Simulation summary

the elementary step MoO2Br2* → MoOBr2* + O* on the Si termination of tetragonal MoSi2(112) at 5.6 nm⁻² I precoverage (surface cell area 1.24 nm²) was studied in optB88-vdW//rev-vdW-DF2 (remark: the same calculation in rev-vdW-DF2 missed its lab check on clean surfaces' barriers; the surface itself rearranges; the layer rearranges into a higher form than its reference, and a lower one may exist; the barrier may be too high, as the path starts above the reactants' lowest state; the search may have missed a lower arrangement of the layer), where its activation energy from the adsorbed reactant equals 1.38 eV. palladium monosilicide (PdSi) in Pnma, No. 62 (MnP prototype, b < a < c setting, pure shear stress on (001) along [010], other strains free to relax) was studied in r²SCAN (remark: the structure may change to another form before the highest stress), where its minimum eigenvalue of the acoustic tensor at 14% shear strain equals 9.0 GPa. Within r2SCAN with semicore states, an O atom (bonded to 4 Zn at 1.97 to 1.98 Å) in Ga-Zn-O in the amorphous phase (Ga:Zn at. ratio 1:5) (sample 7, generated by quenching, no defect introduced) (remark: such values missed their lab check; a learned potential made the glass) is found to have a ¹⁷O quadrupolar coupling constant C_Q of -1.77 MHz. Within DD-r2SCAN, substitutional rhodium on the magnesium site in magnesia (MgO) (total magnetic moment 1 μB for q = 0 and 2 μB for q = -1) is found to have a charge-state transition level (0/−) referenced to the VBM of 5.30 eV and a charge-state transition level (0/−) under the CBM of 3.32 eV. Within rev-vdW-DF2, the reaction TaF5* → TaF4* + F* on Al-terminated Al3Ta(110) precovered with 2.9 I per nm² (1.4 nm² cell) (remark: this method missed its lab check on clean surfaces' barriers; an adsorbed state may be short-lived) is found to have an activation energy from the adsorbed reactant of 0.06 eV. The etch step (*Ge)GeH2(OH) + HF(g) → *GeH + GeH2F(OH)(g) (HF breaking the last Ge-Ge back bond) on Ge(111), with one H on each top Ge atom (1.25 nm² cell) was studied in transition-state theory on rev-vdW-DF2//r2SCAN+rVV10 (remark: r2SCAN+rVV10 missed its lab check on barriers), where its log10(r/s⁻¹) for barrier crossing per vacant site from the gas at 1 Torr and 25 °C equals -18.5, its log10(r/s⁻¹) for barrier crossing per vacant site from the gas at 1 Torr and 250 °C equals -9.3, its log10(r/s⁻¹) for barrier crossing per vacant site from the gas at 1 Torr and 600 °C equals -4.3, its decadic logarithm of the barrier-crossing rate constant in s⁻¹ from the adsorbed state at 25 °C equals -16.9, its decadic logarithm of the barrier-crossing rate constant in s⁻¹ from the adsorbed state at 250 °C equals -4.4 and its decadic logarithm of the barrier-crossing rate constant in s⁻¹ from the adsorbed state at 600 °C equals 2.3. Within DD-r2SCAN, substitutional vanadium on the silicon site adjacent to substitutional scandium on the silicon site in 4H-carborundum (Si_k–Si_k site pair, M(q = 0) = 0 μ_B, M(q = -1) = 1 μ_B, with the q = 0 state metastable) (remark: such values missed their lab check) is found to have a 0 K emission peak width (FWHM) for capture of a CBM electron by the 0 charge state of 0.42 eV and a PL band width W(0 K) for hole capture by the -1 state of 0.42 eV. Within r²SCAN, interstitial O near the interface of HfO2 on Si(001) (0.9 Å into the amorphous HfO2 from interface 2, the lower (001) face of Si against HfO2, bonded to 1 Hf + 1 Si at charge 0, bonded to 1 Hf + 1 Si at charge -2) (remark: one site in one model; one charge is only metastable; its rebonding leaves an atom further out short of a bond; the same calculation in HSE06 missed its lab check) is found to have a (-1/-2) charge transition level above the Si VBM of -0.04 eV.